DFT results

Calculations on selenium substituting for nitrogen (Se_N) in beta-trisilicon tetranitride (on the 2c site with 3 Si neighbours at a mean 1.73 Å) with r2SCAN yield a Se–Si nearest-neighbour bond length for charge +2 of 2.24 angstrom, a distance of the Se atom from the lattice site, charge +2 of 0.01 angstrom, a Se–Si nearest-neighbour bond length for charge +1 of 2.17 angstrom, a distance of the Se atom from the lattice site, charge +1 of 0.02 angstrom, a Se–Si nearest-neighbour bond length for charge -1 of 2.15 angstrom and a distance of the Se atom from the lattice site, charge -1 of 0.31 angstrom.
Calculations on Cl on O's site in rutile TiO2 (P42/mnm) with DD-RSH-CAM (remark: this method missed its lab check on levels) yield an emission linewidth at 300 K for hole capture by the 0 charge state of 0.71 eV.
Calculations on the gas-phase dissociative ionization e⁻ + SeCl4 → SeCl3⁺ + Cl + 2 e⁻ with r²SCAN-D4//ωB97X-D3(BJ) (remark: not checked against measurements) yield a reaction threshold energy from thermochemistry at 0 K of 10.13 eV.
Calculations on CH3F surface species on a RuAl(100) slab with aluminum termination with rev-vdW-DF2 yield a nearest surface Al distance from adsorbate F of 2.20 angstrom, a d_max(C-H) within the adsorbate of 1.10 angstrom and an adsorbate C–F bond length of 1.44 angstrom.
With r²SCAN+rVV10, we obtain for a free-standing (101) film of 6 cation layers cut from polar orthorhombic (Pca21) Hf0.5Zr0.5O2 (polar axis c, Hf and Zr in alternate planes, bare) (remark: this method missed its lab check) an interlayer relaxation between cation layers 1 and 2 relative to the bulk (numbered from the positive polar surface) of -5.3 %, an interlayer relaxation between cation layers 2 and 3 relative to the bulk (numbered from the positive polar surface) of 4.9 %, an interlayer relaxation between cation layers 3 and 4 relative to the bulk (numbered from the positive polar surface) of 9.1 %, an interlayer relaxation between cation layers 4 and 5 relative to the bulk (numbered from the positive polar surface) of 5.7 % and an interlayer relaxation between cation layers 5 and 6 relative to the bulk (numbered from the positive polar surface) of -10.7 %.
Calculations on gaseous RuO2F (name: fluorodioxoruthenium) with ωB97X-D3(BJ) yield a zero-point energy of 0.211 eV.
Calculations on loss of one H atom from adsorbed CoH(PF3)3 to the surface, forming Co(PF3)3* and H*, on Si-terminated CoSi2(111) with r²SCAN+rVV10//rev-vdW-DF2 (remark: this method puts whole depositions too far uphill) yield a ΔEr (each adsorbed species calculated separately) of -0.22 eV.
Calculations on the etch step (*O)2SiF2 + HF(g) → (*O)SiF3 + *OH (HF breaking the Si-O back bond, with a neighbouring group of the surface as the proton's relay; once the site has reacted with 1 HF) on amorphous SiO2 surface with 4.1 OH nm⁻² (at a site where one Si atom starts bonded to F at 1.57, F at 1.58, O at 1.59, O at 1.61 Å, 1.45 nm² cell) with r²SCAN+rVV10 (remark: one patch of a glass that a learned potential made; one site of one small amorphous model; the surface is metastable, as it has a lower form) yield a net Bader charge on the reacting Si atom at the saddle point of 3.39 e and a net Bader charge on the reacting F atom at the saddle point of -0.87 e.
Calculations on the gas-phase ligand exchange MoF6 + AlH(CH3)2 → MoHF5 + Al(CH3)2F with PBE0-D3(BJ)//ωB97X-D3(BJ) (remark: not checked against measurements) yield a molar reaction enthalpy ΔrH at T = 298 K of -76.6 kJ mol⁻¹.
Calculations on a Ga atom (bonded to 4 O; 3.55 Å from the defect) at interstitial H (charge -1; as H on metal; nearest metals Zn at 1.7 Å, In at 1.9 Å, Zn at 2.4 Å, In at 3.1 Å and Ga at 3.5 Å) in amorphous InGaZnO4 with r2SCAN (remark: such values missed their lab check; a learned potential made the glass; usually not the lowest form at this charge) yield a C_Q (e²qQ/h) of ⁷¹Ga of -13.2 MHz and an asymmetry ηQ of the quadrupole coupling tensor of 0.46.
Calculations on HF-induced splitting of Ti(OH)2F-OTi(OH)3 (TiO2 model cluster) at its Ti–O bond under aqueous conditions (3 further explicit waters, etchant at 1 mol/L, a path on which the metal first binds the new group) with ωB97M-V/SMD//B3LYP-D4 (remark: this method missed its lab check; the metal has fewer neighbors than in many solids, so may react far more easily than its film; the metal may hold too few waters; ωB97M-V's barriers on metals are below measured ones; forms with a further bridge, which can be much lower, were left out) yield a Gibbs free energy of activation ΔG‡ at 25 °C for the greatest climb from the reactants or any previously reached minimum of 47.5 kJ mol⁻¹ and a log10(k_Eyring/s⁻¹) per bond at 25 °C with 1 mol/L etchant of 4.5.
Calculations on SiHBr3 on the (110) surface of molybdenum with rev-vdW-DF2 (remark: this method missed its lab check on binding energies; some starts fell apart, so it may be short-lived) yield an adsorption free energy in the harmonic approximation at 200 °C and 10 Pa of 0.23 eV, an adsorption free energy in the harmonic approximation at 300 °C and 10 Pa of 0.48 eV and an adsorption free energy in the harmonic approximation at 400 °C and 10 Pa of 0.72 eV.
With ωB97M(2) with measured sublimation enthalpies and rev-vdW-DF2's formation energy of the solid, we obtain for the reaction Ni(dmap)2(g) + 2 SiH4(g) → NiSi2(s) + 2 CH3CHCHN(CH3)CH3(g) + 3 H2(g) + 2 H2O(g) (dmap: 1-dimethylamino-2-propoxide) (remark: the same calculation in ωB97M-V missed its lab check) a ΔH_rxn(298 K) of -0.39 eV.
With HSE06, we obtain for Al on Si's site next to interstitial O in diamond cubic Si (Fd-3m) (charge 0, spin 1/2, about Cs symmetry, nucleus: O with 1 Si at 1.61 Å and 1 Al at 1.69 Å, part of the defect, 2.86 Å from the atom with the most spin) (remark: this charge is never the stable one; probably depends on the cell's size; sensitive to the k-mesh; rough, as it's sensitive to the k-mesh) a ¹⁷O A-tensor eigenvalue of smallest magnitude of -16.8 MHz, a ¹⁷O HFC principal value Aii (second largest in magnitude) of -17.2 MHz, a ¹⁷O A-tensor eigenvalue of largest magnitude of -30.5 MHz and an A_iso^core(¹⁷O) of 3.50 MHz.
With scalar-relativistic LDA, we obtain for a pair of neutral Y and W atoms in vacuum (lowest electronic state found, relative to the separate atoms) (remark: not checked against measurements; lacks spin-orbit coupling, which matters here) an energy relative to the separated atoms at R = 1.8 Å of -0.049 eV, an energy relative to the separated atoms at R = 2 Å of -2.994 eV and an energy relative to the separated atoms at R = 2.2 Å of -3.686 eV.
With PBEsol + Landauer transport, we obtain for fluorine as an impurity at the asymmetrical 70° (10 -6 -4 1)//(8 -6 -2 -9) boundary in h.c.p. ruthenium (lowest arrangement found, 7.94 solute atoms per nm²) (remark: the same calculation in r2SCAN missed its lab check on pure metals' clean boundaries; the solute changed the boundary's structure; a lower structure may exist) a segregation-induced change in GB specific resistance of 0.373 fΩ m², a specific resistance of 1.14 fΩ m², a mean electron reflection probability for incidence from the (10 -6 -4 1) grain of 61.8 %, a mean electron reflection probability for incidence from the (8 -6 -2 -9) grain of 66.4 % and a ballistic Landauer conductance per unit area of 0.5641 ×10¹⁵ S/m².
Calculations on polar orthorhombic (Pca21) HfO2 with Y on 12.5% of the cation sites and F on 6.25% of the anion sites (stress-free, one quasi-random Hf28Y4O60F4 cell) with r²SCAN+rVV10 (remark: not checked against measurements) yield a mean electronic dielectric constant of 4.52.
With PBEsol, we obtain for the vacancy-palladium pair (Vac_Ag–Pd_Ag) in metallic silver (Ag) (Fm-3m) (in the lowest form on its migration path) (remark: a rival form or path lies close; this method missed its lab check) a defect relaxation volume of -7.9 Å^3.
With ωB97M-V/SMD//B3LYP-D4, we obtain for the aqueous cleavage of the Si-N bond of Si(NHSiH3)3-NH2 (a cluster model of silicon nitride) by water (helped by H3PO4) (3 further explicit waters, etchant at 1 mol/L, associative path) (remark: this method missed its lab check) a free energy of the pre-reaction complex with respect to the isolated reactants at 25 °C of -4.9 kJ mol⁻¹, an activation free energy from the separated reactants to the first transition state (Si–O bond formation) at 25 °C of 27.2 kJ mol⁻¹, a G_rel of the 1st intermediate (adduct, T = 25 °C, referenced to separated reactants) of -18.3 kJ mol⁻¹, a Gibbs free energy of TS2 (2 H transfers) relative to the separated reactants at 25 °C of 11.1 kJ mol⁻¹, a second-intermediate free energy referenced to the free reactants (adduct, 25 °C) of -27.5 kJ mol⁻¹ and a Gibbs free energy of TS3 (Si-O bond formation) relative to the separated reactants at 25 °C of 17.5 kJ mol⁻¹.
Calculations on Co(0001) with Sn on 1/4 of the lattice sites of the first layer with r²SCAN+rVV10 (remark: the added element's arrangement is assumed) yield a workfunction of 4.46 eV.
Calculations on an In atom (bonded to 6 O at 2.12 to 2.35 Å) in amorphous-phase In2O3 (defect-free, quenched sample 2) with r2SCAN (remark: such values missed their lab check, which had only other elements; a learned potential made the glass; the sign means little, as η is near 1) yield a C_Q (e²qQ/h) of ¹¹⁵In of 161 MHz and an asymmetry ηQ of the quadrupole coupling tensor of 0.97.
With r2SCAN, we obtain for amorphous gallium zinc oxide (5:1 Ga:Zn) with one O replaced by N (at an O site originally bonded to Ga at 1.87 Å, Ga at 1.93 Å, Ga at 1.95 Å, Fermi level at the conduction band minimum, against ½N2 and ½O2) (remark: a learned potential made the glass; not checked against measurements, and a related check on crystals missed; a single hole may be bound too weakly; one site in one model) a ΔEf (charge 0) of 4.62 eV.
Calculations on a pair of neutral V and Y atoms in vacuum (lowest electronic state found, head-on collision, by centre-of-mass energy) with scalar-relativistic r²SCAN (remark: not checked against measurements; r2SCAN's free V atom has a configuration that isn't the lowest in CCSD(T)) yield a r_min at 1 eV of 1.782 angstrom, a r_min at 3 eV of 1.668 angstrom, a r_min at 10 eV of 1.487 angstrom, a r_min at 30 eV of 1.283 angstrom, a r_min at 100 eV of 1.032 angstrom and a r_min at 300 eV of 0.805 angstrom.
With r²SCAN+rVV10 + harmonic transition-state theory on rescaled r²SCAN geometries and vibrations, we obtain for O_i diffusion in copper (Cu) (Fm-3m) (under 1 bar of O2, as if the solution stayed dilute and no compound formed) (remark: the same calculation in r2SCAN missed its lab check on diffusivities) a common logarithm of the permeability coefficient in atoms per metre per second at 100 °C of 8.6, a common logarithm of the permeability coefficient in atoms per metre per second at 400 °C of 12.8 and a common logarithm of the permeability coefficient in atoms per metre per second at 800 °C of 14.8.
Calculations on a pair of neutral Co and Os atoms in vacuum (lowest electronic state found, classical scattering by the repulsive part of the potential, by centre-of-mass energy) with scalar-relativistic r²SCAN (remark: not checked against measurements) yield a σMT(E = 100 eV) of 3.97 Å², a σMT(E = 300 eV) of 2.65 Å², a σMT(E = 1000 eV) of 1.56 Å² and a σMT(E = 3000 eV) of 0.881 Å².
Calculations on SiMe2(NMe2)2 adsorbed on bare β-Mo2N(001) (coverage 0.69 per nm², intact) with r²SCAN+rVV10 (remark: the surface is metastable, as it has a lower form) yield a minimum N-Mo distance between adsorbate N and surface Mo of 2.38 angstrom, a maximum adsorption-induced Si–N bond length change of 0.085 angstrom and a maximum adsorption-induced C–N bond length change of 0.042 angstrom.
With HSE06 on r²SCAN geometries, we obtain for an O vacancy (charge +1; the missing O was bonded to 3 In; nearest metals In at 1.9 Å, In at 2.1 Å, In at 2.7 Å, Zn at 3.2 Å and In at 3.6 Å) in non-crystalline In–Ga–Zn oxide with [In]:[Ga]:[Zn] = 3:1:1 (remark: not checked against measurements; a learned potential made the glass; this form is never the stable one in HSE06) a standard deviation of the full EPR spectrum due to In, Ga and H hyperfine splittings of 286.3 mT, a residual In, Ga and H hyperfine-induced ESR width without the dominant nucleus (SD of the full spectrum about its centre) of 168.9 mT and a normalized participation ratio of the spin density (~170-atom cell) of 0.047.
With scalar-relativistic PBE0, we obtain for an isolated pair of neutral H and V atoms (lowest electronic state found, relative to the separate atoms) (remark: not checked against measurements) an energy relative to the separated atoms at R = 0.05 Å of 4680.4 eV, an energy relative to the separated atoms at R = 0.07 Å of 2980.6 eV, an energy relative to the separated atoms at R = 0.1 Å of 1775.3 eV, an energy relative to the separated atoms at R = 0.125 Å of 1257.8 eV, an energy relative to the separated atoms at R = 0.15 Å of 939.5 eV and an energy relative to the separated atoms at R = 0.2 Å of 577.6 eV.
Calculations on polar o-ZrO2 with 3.12% of the cations replaced by Cd and 1.56% of the O sites left vacant as compensation (stress-free, one quasi-random Zr31CdO63 cell, single domain, axis 1 the long one and 3 along the polarization as counted from fluorite) with r²SCAN+rVV10 (remark: not checked against measurements) yield a C11 of 363 GPa, a C22 of 370 GPa, a C33 of 368 GPa, a C23 of 125 GPa, a C13 of 113 GPa and a C12 of 144 GPa.
With r2SCAN, we obtain for an O atom (bonded to 4 In; 3.35 Å from the defect) (the lower in coupling of 2 such) at an O vacancy holding one H (charge -1; as H on metal; the missing O was bonded to 3 In; nearest metals In at 1.9 Å, In at 2.0 Å, In at 2.4 Å, In at 2.7 Å and Zn at 4.0 Å) in amorphous indium-zinc oxide (5:1 In:Zn) (remark: such values missed their lab check; a learned potential made the glass; the structure isn't a minimum in HSE06; it may ionize in a larger cell; metals trap two of the electrons, and in HSE06 such forms are almost never as stable as charge +1) a ¹⁷O quadrupole coupling constant (C_Q) of 1.31 MHz and an asymmetry ηQ of the quadrupole coupling tensor of 0.45.
With ωB97X-D3(BJ), we obtain for the gas-phase reaction Ti(N(CH3)2)4 + cyclo[NHSiH2NHSiH2] → Ti(cyclo[NSiH2NHSiH2])(N(CH3)2)3 + HN(CH3)2 (second reactant: a molecular model of a silazane ring of two Si; surface modeled: silicon nitride) (remark: a structure keeps a stray imaginary mode) a H–N interatomic distance for the bond undergoing reaction in the second reactant of 1.00 angstrom and a Mayer bond order in reactant 2 of the H–N bond involved in the reaction of 0.96.
Calculations on interstitial O in amorphous In-Ga-Zn oxide (In:Ga:Zn = 3:1:2) (mean over sites) with HSE06 (remark: a learned potential made the glass; not checked against measurements, and a related check on crystals missed) yield a transition level (2-/0) above Ev of 1.49 eV.